Simulation summary

SnAl2SrO6 (P4/mmm, #123)
functional: SevenNet-l3i5 (machine-learned potential)
wavenumber of the lowest-lying optical phonon at the Brillouin zone centre (negative if imaginary): -229.5 cm^-1

PdBi2BaO5 (P4/mbm, #127)
functional: DFT-r2SCAN
formation enthalpy: -1.5 eV per atom